Au2V3 in I4/mmm, No. 139; vdW-DF3-opt1; formation energy from the elements -0.10 eV atom⁻¹
TiTa2SiC4 in P3m1, No. 156; r2SCAN meta-GGA; cell volume per atom 12.9 Å^3/atom
GaMn2Ti in Fm-3m, No. 225, +2.4% isotropic strain within the (001) plane; r2SCAN meta-GGA (remark: doubtful); cell volume per atom 14.6 Å^3/atom
Ba3O2Se in P-3m1; B1WC; calculated lowest direct band-gap energy E_dir 2.753 eV
CuSc6P2 in P-62m, No. 189; HSE06 hybrid DFT (remark: without LO-TO splitting); highest-frequency Γ mode without LO–TO splitting 283 1/cm
ordered Ga0.5Al0.5Sb in P2_1/m, No. 11; PET-MAD-S 1.6+D3(BJ) (machine-learned potential); Debye temperature derived from elastic moduli 256.5 K
zincblende Si0.5Ge0.5 in F-43m, No. 216, +2% isotropic strain within the (110) plane; GFN1-xTB (tight binding); strain-induced change in total energy 8.272 meV/atom; average of the two in-plane principal stresses (tension taken as positive) 2.807 GPa
YHf2TaO8 in I-4m2; DFT (PBEsol) (remark: doubtful); m_e* 1.32 mₑ
ordered InP0.2As0.4Sb0.4 in Imm2, No. 44; DFT (PBEsol); Debye temperature derived from elastic moduli 225.6 K
PbTi2 in Cmcm, No. 63; HSE06 hybrid DFT (remark: doubtful: it relaxed to a cell whose proportions differ from the given one's by over 8%); cell volume per atom 18.9 Å^3/atom
GaAuZr in F-43m, No. 216; r2SCAN meta-GGA; orientationally averaged effective hole mass (harmonic average) 0.557 mₑ
MnFe2Ga in Fm-3m, on the lattice of MnFe2Si; DFT (PBEsol) (remark: without LO-TO splitting); highest-frequency Γ mode without LO–TO splitting 316 1/cm